{"formula": "hexagonal Laves phase MgCo2", "xc": "DFT-PBEsol", "current-weighted MFP at room temperature [nm]": 14, "current spin polarization (majority spin positive) [%]": 75}
{"formula": "gamma′-Fe3NiN", "xc": "DFT-PBEsol", "current-weighted MFP at room temperature [nm]": 1.3, "current spin polarization (majority spin positive) [%]": 16}